DFT results

[ωB97M-V/C-PCM//B3LYP-D4] aqueous reaction SiF₃-NHSiF₃ + F⁻ (Si–N cleavage, SiN_x cluster model), 3 additional explicit H₂O, etchant at 1 mol L⁻¹, associative reaction path (remark: this method missed its lab check): ΔG‡(TS1) vs. separated reactants (Si–F formation, 25 °C) = 20.0 kJ/mol, free-energy difference at 25 °C (first intermediate, an adduct, minus separated reactants) = -56.9 kJ/mol, ΔG‡(TS2) with respect to the separated reactants for Si–O bond formation at 25 °C = -37.1 kJ/mol, Gibbs free energy of the second intermediate (adduct) relative to the separated reactants at 25 °C = -45.1 kJ/mol, Gibbs free energy of TS3 (3 H transfers) relative to the separated reactants at 25 °C = 0.7 kJ/mol, Gibbs free energy change for forming the third intermediate (adduct) from the isolated reactants at 25 °C = -57.9 kJ/mol
[ωB97M-V/SMD//B3LYP-D4] solution-phase oxidation of the Ge-Ge linkage of Ge(GeH₃)₂(OH)-GeH₃ (a molecular cluster representing germanium) by CH3C(O)OOH together with HF in water, multi-step oxidation pathway, 3 extra explicit waters, 1 mol L⁻¹ pre-associated etchant (remark: this method missed its lab check; no saddle was found, so a constrained structure stands in for it): ΔG‡(TS1) vs. separated reactants (Ge–O formation + H transfer, 25 °C) = 51.0 kJ/mol
[LC-ωPBE-D3(BJ)/SMD//B3LYP-D4] NH₃-mediated Ge–Si bond hydrolysis in GeH₃–SiH₃ (SiGe cluster model) in water, 3 extra explicit H2O, [etchant] = 1 M, direct route, no adduct (remark: this method missed its lab check; no saddle was found, so a constrained structure stands in for it): ΔG(separated reactants → TS1) at 25 °C for Ge–Si cleavage with Ge–O formation and H transfer = 161.4 kJ/mol
[LC-ωPBE-D3(BJ)/SMD//B3LYP-D4] oxidation of SiF₃-CH₂SiH₃ at its Si-C bond by HO₂⁻ ion in water (cluster model of SiC or SiCO), 1 M etchant, +3 explicit H2O, multi-step oxidation (remark: this method missed its lab check; no saddle was found, so a constrained structure stands in for it; in ωB97M-V/SMD it lies below a neighboring minimum, so is no barrier from that side): ΔG‡(TS1) vs. separated reactants (Si–O formation, 25 °C) = 23.6 kJ/mol